Calculated properties

r²SCAN+rVV10 gives interstitial Ta in rhombohedral Bi2Se3 [R-3m] a distance from the Ta atom to its nearest neighbour, Se (charge +5) of 2.59 Å, a distance from the Ta atom to its nearest neighbour, Se (charge +4) of 2.60 Å and a distance from the Ta atom to its nearest neighbour, Se (charge +3) of 2.63 Å. HSE06 gives Ta on Mg's site in MgZn3Se4 [P-43m] (an ordered alloy) a distance from the Ta atom to its nearest neighbour, Se (charge +3) of 2.42 Å, a displacement of the Ta atom from the lattice site (charge +3) of 0.02 Å, a distance from the Ta atom to its nearest neighbour, Se (charge +2) of 2.46 Å, a displacement of the Ta atom from the lattice site (charge +2) of 0.01 Å, a distance from the Ta atom to its nearest neighbour, Se (charge +1) of 2.52 Å and a displacement of the Ta atom from the lattice site (charge +1) of 0.00 Å.